Calculations on the aqueous conversion of [In(SO3)(H2O)5]⁺ (pentagonal bipyramidal, singlet, ligand bound by 2 O) to [In(HSO3)(OH)(H2O)4]⁺ (octahedral, singlet, ligand bound by 1 O, protonated at O) (balanced by liquid water; ligand, in any protonation state: sulfite) with LC-ωPBE-D3(BJ)/SMD//B3LYP-D4 with no outer waters (remark: not checked against measurements) yield a Gibbs energy change under standard-state conditions at 25 °C of 11.9 kJ mol⁻¹. With ωB97M-V/SMD//B3LYP-D4 with no outer waters, we obtain for the aqueous conversion of [MoO3Cl]⁻ (tetrahedral, singlet) to [MoO2Cl(OH)2]⁻ (trigonal bipyramidal, singlet) (balanced by liquid water) (remark: not checked against measurements) a Gibbs energy change under standard-state conditions at 25 °C of 17.5 kJ mol⁻¹. With ωB97M-V/SMD//B3LYP-D4 with no outer waters, we obtain for the aqueous conversion of [B(C4H4O6)(OH)2]⁻ (tetrahedral, singlet, ligand bound by 1 alcohol O and 1 carboxyl O, protonated at alcohol O and carboxyl O) to [B(C4H3O6)(OH)(H2O)]⁻ (tetrahedral, singlet, ligand bound by 1 alcohol O and 1 carboxyl O, protonated at alcohol O) (balanced by liquid water; ligand, in any protonation state: L-tartrate) (remark: not checked against measurements) a Gibbs energy change under standard-state conditions at 25 °C of 9.7 kJ mol⁻¹. Calculations on the aqueous conversion of [Hf(C3H6NO2)(OH)3(H2O)] (distorted octahedral, singlet, ligand bound by 1 amine N and 1 carboxyl O) to [Hf(C3H7NO2)(OH)4(H2O)] (octahedral, singlet, ligand bound by 1 carboxyl O, protonated at amine N) (balanced by liquid water; ligand, in any protonation state: L-alaninate) with PBE0-D3(BJ)/SMD//B3LYP-D4 with no outer waters (remark: not checked against measurements) yield a Gibbs energy change under standard-state conditions at 25 °C of 16.5 kJ mol⁻¹. With LC-ωPBE-D3(BJ)/SMD//B3LYP-D4 with no outer waters, we obtain for the aqueous conversion of [Cd(C3H2O4)(H2O)6] (distorted capped trigonal prismatic, singlet, ligand bound by 1 carboxyl O) to [Cd(C3H2O4)(H2O)3] (trigonal bipyramidal, singlet, ligand bound by 2 carboxyl O) (balanced by liquid water; ligand, in any protonation state: malonate) (remark: not checked against measurements) a Gibbs energy change under standard-state conditions at 25 °C of -31.5 kJ mol⁻¹. Calculations on the aqueous conversion of [Pb(SO4)(H2O)3] (distorted seesaw, singlet, ligand bound by 1 sulfuryl O) to [Pb(SO4)(H2O)4] (square pyramidal, singlet, ligand bound by 1 sulfuryl O) (balanced by liquid water; ligand, in any protonation state: sulfate) with LC-ωPBE-D3(BJ)/SMD//B3LYP-D4 with no outer waters (remark: not checked against measurements) yield a Gibbs energy change under standard-state conditions at 25 °C of 12.7 kJ mol⁻¹. With LC-ωPBE-D3(BJ)/SMD//B3LYP-D4 with no outer waters, we obtain for the aqueous conversion of [VCl2(OH)(H2O)3]⁺ (octahedral, doublet) to [VCl2(OH)(H2O)2]⁺ (trigonal bipyramidal, doublet) (balanced by liquid water) (remark: not checked against measurements) a Gibbs energy change under standard-state conditions at 25 °C of 22.3 kJ mol⁻¹. With PBE0-D3(BJ)/SMD//B3LYP-D4 with no outer waters, we obtain for the aqueous conversion of [Zn(C2H3O3)(H2O)4]⁺ (octahedral, singlet, ligand bound by 1 alcohol OH and 1 carboxyl O, protonated at coordinated alcohol O) to [Zn(C2H3O3)(H2O)3]⁺ (trigonal bipyramidal, singlet, ligand bound by 1 alcohol OH and 1 carboxyl O, protonated at coordinated alcohol O) (balanced by liquid water; ligand, in any protonation state: glycolate) (remark: not checked against measurements) a Gibbs energy change under standard-state conditions at 25 °C of 2.5 kJ mol⁻¹. With PBE0-D3(BJ)/SMD//B3LYP-D4 with no outer waters, we obtain for the aqueous conversion of [WO(C2H2O3)(OH)2(H2O)] (distorted octahedral, singlet, ligand bound by 1 alcohol O and 1 carboxyl O) to [WO2(C2H3O3)(OH)] (trigonal bipyramidal, singlet, ligand bound by 1 alcohol O and 1 carboxyl O, protonated at carboxyl O) (balanced by liquid water; ligand, in any protonation state: glycolate) (remark: not checked against measurements) a Gibbs energy change under standard-state conditions at 25 °C of 14.6 kJ mol⁻¹. With ωB97M-V/SMD//B3LYP-D4 with 12 explicit outer waters and a learned potential's vibrations, we obtain for the aqueous conversion of [Ti(NO2)(OH)3(H2O)] (octahedral, singlet, ligand bound by 2 O) to [Ti(NO2)(OH)3(H2O)2] (octahedral, singlet, ligand bound by 1 O) (balanced by liquid water; ligand, in any protonation state: nitrite) (remark: not checked against measurements; unsure by about 10 kJ/mol) a Gibbs energy change under standard-state conditions at 25 °C of 9.0 kJ mol⁻¹. With ωB97M-V/SMD//B3LYP-D4 with no outer waters, we obtain for the aqueous conversion of [Cu(C3H3NS)(H2O)5]²⁺ (octahedral, doublet, ligand bound by 1 ring N) to [Cu(C3H3NS)(H2O)3]²⁺ (square planar, doublet, ligand bound by 1 ring N) (balanced by liquid water; ligand, in any protonation state: thiazole) (remark: not checked against measurements) a Gibbs energy change under standard-state conditions at 25 °C of 27.0 kJ mol⁻¹. With r2SCAN-D4/SMD//B3LYP-D4 with no outer waters, we obtain for the aqueous conversion of [Ag(NH3)(H2O)3]⁺ (roughly tetrahedral, singlet) to [Ag(NH3)(H2O)]⁺ (linear, singlet) (balanced by liquid water) (remark: not checked against measurements) a Gibbs energy change under standard-state conditions at 25 °C of -10.7 kJ mol⁻¹. Calculations on the aqueous conversion of [TiF3(H2O)3] (octahedral, doublet) to [TiF3(H2O)2] (trigonal bipyramidal, doublet) (balanced by liquid water) with LC-ωPBE-D3(BJ)/SMD//B3LYP-D4 with no outer waters (remark: not checked against measurements) yield a Gibbs energy change under standard-state conditions at 25 °C of 12.4 kJ mol⁻¹. Calculations on the aqueous conversion of [Mg(NH2OH)(OH)(H2O)4]⁺ (octahedral, singlet, ligand bound by 1 amine N, protonated at O on N) to [Mg(NH2OH)(OH)(H2O)3]⁺ (trigonal bipyramidal, singlet, ligand bound by 1 O on N, protonated at amine N) (balanced by liquid water; ligand, in any protonation state: hydroxylamine) with PBE0-D3(BJ)/SMD//B3LYP-D4 with no outer waters (remark: not checked against measurements) yield a Gibbs energy change under standard-state conditions at 25 °C of 17.5 kJ mol⁻¹. With PBE0-D3(BJ)/SMD//B3LYP-D4 with no outer waters, we obtain for the aqueous conversion of [In(NO3)2(H2O)4]⁺ (octahedral, singlet, ligand bound by 2 O) to [In(NO3)2(H2O)4]⁺ (pentagonal bipyramidal, singlet, ligand bound by 3 O) (ligand, in any protonation state: nitrate) (remark: not checked against measurements) a Gibbs energy change under standard-state conditions at 25 °C of -5.7 kJ mol⁻¹. With r2SCAN-D4/SMD//B3LYP-D4 with no outer waters, we obtain for the aqueous conversion of [SnF3(OH)2(H2O)]⁻ (octahedral, singlet) to [SnF3(OH)2]⁻ (trigonal bipyramidal, singlet) (balanced by liquid water) (remark: not checked against measurements) a Gibbs energy change under standard-state conditions at 25 °C of 16.6 kJ mol⁻¹. Calculations on the aqueous conversion of [Mn(H3SiO4)(H2O)5]⁺ (octahedral, sextet, ligand bound by 1 O, protonated at O ×3) to [Mn(H3SiO4)(H2O)4]⁺ (trigonal bipyramidal, sextet, ligand bound by 1 O, protonated at O ×3) (balanced by liquid water; ligand, in any protonation state: silicate) with r2SCAN-D4/SMD//B3LYP-D4 with no outer waters (remark: not checked against measurements) yield a Gibbs energy change under standard-state conditions at 25 °C of 7.0 kJ mol⁻¹. With ωB97M-V/SMD//B3LYP-D4 with no outer waters, we obtain for the aqueous conversion of [HfF(OH)2(H2O)4]⁺ (pentagonal bipyramidal, singlet) to [HfF(OH)2(H2O)5]⁺ (dodecahedral, singlet) (balanced by liquid water) (remark: not checked against measurements) a Gibbs energy change under standard-state conditions at 25 °C of 20.6 kJ mol⁻¹. Calculations on the aqueous conversion of [Ge(C2H2O3)(OH)2(H2O)] (trigonal bipyramidal, singlet, ligand bound by 1 alcohol O and 1 carboxyl O) to [Ge(C2H3O3)(OH)3(H2O)] (trigonal bipyramidal, singlet, ligand bound by 1 carboxyl O, protonated at alcohol O) (balanced by liquid water; ligand, in any protonation state: glycolate) with PBE0-D3(BJ)/SMD//B3LYP-D4 with no outer waters (remark: not checked against measurements) yield a Gibbs energy change under standard-state conditions at 25 °C of 22.6 kJ mol⁻¹. With ωB97M-V/SMD//B3LYP-D4 with no outer waters, we obtain for the aqueous conversion of [Y(C5H7O2)(H2O)6]²⁺ (dodecahedral, singlet, ligand bound by 2 carbonyl O) to [Y(C5H7O2)(H2O)7]²⁺ (tricapped trigonal prismatic, singlet, ligand bound by 2 carbonyl O) (balanced by liquid water; ligand, in any protonation state: acetylacetonate) (remark: not checked against measurements) a Gibbs energy change under standard-state conditions at 25 °C of 12.3 kJ mol⁻¹. Calculations on the aqueous conversion of [Al(HP2O7)(OH)(H2O)3]⁻ (octahedral, singlet, ligand bound by 2 phosphoryl O, protonated at phosphoryl O) to [Al(H2P2O7)(OH)2(H2O)2]⁻ (octahedral, singlet, ligand bound by 2 phosphoryl O, protonated at phosphoryl O ×2) (balanced by liquid water; ligand, in any protonation state: pyrophosphate) with PBE0-D3(BJ)/SMD//B3LYP-D4 with no outer waters (remark: not checked against measurements) yield a Gibbs energy change under standard-state conditions at 25 °C of 5.3 kJ mol⁻¹. With r2SCAN-D4/SMD//B3LYP-D4 with no outer waters, we obtain for the aqueous conversion of [Co(CH2N5)(H2O)5]²⁺ (octahedral, quintet, ligand bound by 1 ring N) to [Co(CH3N5)(OH)(H2O)4]²⁺ (octahedral, singlet, ligand bound by 1 ring N, protonated at ring N) (balanced by liquid water; ligand, in any protonation state: 5-aminotetrazolate) (remark: not checked against measurements; a ligand is largely a radical, so the oxidation state is only formal) a Gibbs energy change under standard-state conditions at 25 °C of -20.7 kJ mol⁻¹. With LC-ωPBE-D3(BJ)/SMD//B3LYP-D4 with no outer waters, we obtain for the aqueous conversion of [Ge(C6H6O7)(OH)2(H2O)] (trigonal bipyramidal, singlet, ligand bound by 1 alcohol O and 1 carboxyl O, protonated at carboxyl O ×2) to [Ge(C6H7O7)(OH)3] (tetrahedral, singlet, ligand bound by 1 alcohol O, protonated at carboxyl O ×3) (balanced by liquid water; ligand, in any protonation state: citrate) (remark: not checked against measurements) a Gibbs energy change under standard-state conditions at 25 °C of 4.8 kJ mol⁻¹. Calculations on the aqueous conversion of [Zr(C2F3O2)(OH)3(H2O)2] (distorted octahedral, singlet, ligand bound by 1 carboxyl O) to [Zr(C2F3O2)(OH)3(H2O)3] (pentagonal bipyramidal, singlet, ligand bound by 1 carboxyl O) (balanced by liquid water; ligand, in any protonation state: trifluoroacetate) with LC-ωPBE-D3(BJ)/SMD//B3LYP-D4 with no outer waters (remark: not checked against measurements) yield a Gibbs energy change under standard-state conditions at 25 °C of 45.3 kJ mol⁻¹. Calculations on the aqueous conversion of [Zn(C2H3O2)2(H2O)4] (octahedral, singlet, ligand bound by 2 carboxyl O) to [Zn(C2H3O2)2(H2O)3] (octahedral, singlet, ligand bound by 3 carboxyl O) (balanced by liquid water; ligand, in any protonation state: acetate) with r2SCAN-D4/SMD//B3LYP-D4 with no outer waters (remark: not checked against measurements) yield a Gibbs energy change under standard-state conditions at 25 °C of -3.3 kJ mol⁻¹. With LC-ωPBE-D3(BJ)/SMD//B3LYP-D4 with no outer waters, we obtain for the aqueous conversion of [Co(HO2)(H2O2)(O2)(H2O)3] (octahedral, quintet, ligand bound by 2 O and 1 OH, protonated at O ×2 and coordinated O) to [Co(HO2)3(H2O)3] (octahedral, singlet, ligand bound by 3 O, protonated at O ×3) (balanced by liquid water; ligand, in any protonation state: peroxide) (remark: not checked against measurements; a ligand is largely a radical, so the oxidation state is only formal) a Gibbs energy change under standard-state conditions at 25 °C of 42.2 kJ mol⁻¹. With r2SCAN-D4/SMD//B3LYP-D4 with no outer waters, we obtain for the aqueous conversion of [NbO2(OH)3]²⁻ (distorted trigonal bipyramidal, singlet) to [NbO(OH)5]²⁻ (octahedral, singlet) (balanced by liquid water) (remark: not checked against measurements) a Gibbs energy change under standard-state conditions at 25 °C of 5.7 kJ mol⁻¹. With ωB97M-V/SMD//B3LYP-D4 with 12 explicit outer waters and a learned potential's vibrations, we obtain for the aqueous conversion of [SiO2F2]²⁻ (tetrahedral, singlet) to [SiF2(OH)4]²⁻ (octahedral, singlet) (balanced by liquid water) (remark: not checked against measurements; unsure by about 10 kJ/mol) a Gibbs energy change under standard-state conditions at 25 °C of 32.0 kJ mol⁻¹. With r2SCAN-D4/SMD//B3LYP-D4 with no outer waters, we obtain for the aqueous conversion of [Zn(C2H2N3)(H2O)5]⁺ (octahedral, singlet, ligand bound by 1 ring N) to [Zn(C2H3N3)(OH)(H2O)2]⁺ (tetrahedral, singlet, ligand bound by 1 ring N, protonated at ring N) (balanced by liquid water; ligand, in any protonation state: 1,2,4-triazole) (remark: not checked against measurements) a Gibbs energy change under standard-state conditions at 25 °C of 11.0 kJ mol⁻¹. Calculations on the aqueous conversion of [Zr(C10H12N2O8)(H2O)2] (dodecahedral, singlet, ligand bound by 2 amine N and 4 carboxyl O) to [Zr(C10H12N2O8)(H2O)] (pentagonal bipyramidal, singlet, ligand bound by 2 amine N and 4 carboxyl O) (balanced by liquid water; ligand, in any protonation state: ethylenediaminetetraacetate) with r2SCAN-D4/SMD//B3LYP-D4 with no outer waters (remark: not checked against measurements) yield a Gibbs energy change under standard-state conditions at 25 °C of 15.0 kJ mol⁻¹. With ωB97M-V/SMD//B3LYP-D4 with no outer waters, we obtain for the aqueous conversion of [Mn(C6H5N3)(H2O)5]²⁺ (octahedral, sextet, ligand bound by 1 ring N, protonated at ring N) to [Mn(C6H5N3)(H2O)4]²⁺ (trigonal bipyramidal, sextet, ligand bound by 1 ring N, protonated at ring N) (balanced by liquid water; ligand, in any protonation state: benzotriazole) (remark: not checked against measurements) a Gibbs energy change under standard-state conditions at 25 °C of 18.5 kJ mol⁻¹. With r2SCAN-D4/SMD//B3LYP-D4 with no outer waters, we obtain for the aqueous conversion of [La(HO2)(OH)(H2O)6]⁺ (distorted capped square antiprismatic, singlet, ligand bound by 1 O and 1 OH, protonated at coordinated O) to [La(HO2)(OH)(H2O)5]⁺ (square antiprismatic, singlet, ligand bound by 1 O and 1 OH, protonated at coordinated O) (balanced by liquid water; ligand, in any protonation state: peroxide) (remark: not checked against measurements) a Gibbs energy change under standard-state conditions at 25 °C of -1.1 kJ mol⁻¹.